Calculated properties

| formula | space group | system | functional | remark | formation energy [eV] |
|---|---|---|---|---|---|
| Ni8PdPt6 | C2/m | neutral Ni vacancy (V_{Ni}) (site 1 of 3), 30-atom cell, from the pure elements | DFT-r2SCAN | - | 1.25 |
| Ti2ZrGeO8 | Cm | neutral O vacancy (V_{O}) (site 3 of 8), 36-atom cell, from the pure elements | WC | doubtful: it includes the strain energy of another functional's geometry | 4.89 |
| Ge6SSe4Te | P3m1 | neutral antisite S on the Se sublattice (S_{Se}) (site 1 of 4), 36-atom cell, from the pure elements | DFT-PBEsol | - | -0.03 |
| InAu3 | Pm-3m | neutral interstitial N atom (N_{i}), 32-atom cell, Au-rich | OFR2 | doubtful: it includes the strain energy of another functional's geometry | 2.04 |
| CuAuMg4 | I422 | neutral antisite Au on the Mg sublattice (Au_{Mg}), 48-atom cell, from the pure elements | PET-MAD-S 1.6 (machine-learned potential) | - | -0.29 |
| Au2ZrMg3 | Pmc2_1 | neutral antisite Zr on the Mg sublattice (Zr_{Mg}) (next to 5 Au, 4 Mg and 4 Zr), 24-atom cell, from the pure elements | DFT-r2SCAN | doubtful: it includes the strain energy of another functional's geometry | 0.48 |
| AuTa4SiC2 | P-6m2 | neutral C vacancy (V_{C}), 32-atom cell, from the pure elements | DFT-HSE06 | doubtful: it includes the strain energy of another functional's geometry | 2.74 |
| MoNb3 | P4/mmm | neutral Mo vacancy (V_{Mo}), 32-atom cell, Mo-rich | DFT-PBEsol | - | 3.21 |
| Al3Ag7 | P1 | neutral Al vacancy (V_{Al}) (site 3 of 3), 30-atom cell, Al-rich | DFT-r2SCAN | - | 0.65 |
| Ni2PdSe2 | C2/m | neutral Ni vacancy (V_{Ni}), 40-atom cell, from the pure elements | DFT-HSE06 | doubtful: it includes the strain energy of another functional's geometry | 0.73 |
| NbZnLaBaO6 | P1 | neutral O vacancy (V_{O}) (site 5 of 6), 40-atom cell, from the pure elements | DFT-HSE06 | - | 5.37 |
| InAg2Rh | P4/mmm | neutral Ag vacancy (V_{Ag}), 32-atom cell, from the pure elements | DFT-PBEsol | - | 0.92 |
| TaBiO4 | Pnc2 | neutral antisite Bi on the Ta sublattice (Bi_{Ta}), 24-atom cell, from the pure elements | DFT-PBEsol | - | 7.23 |
| La2CN3Cl | Cmmm | neutral La vacancy (6-fold site), 28-atom cell, from the pure elements | r²SCAN+rVV10 | - | 7.36 |
| Al4Cr2Zr | I4/mmm | neutral antisite Al on the Cr sublattice (Al_{Cr}), 28-atom cell, from the pure elements | DFT-r2SCAN | - | -0.23 |
| Pb7S5Se2 | P-1 | neutral Se vacancy (V_{Se}), 28-atom cell, from the pure elements | PET-OMat-S (machine-learned potential) | - | 2.21 |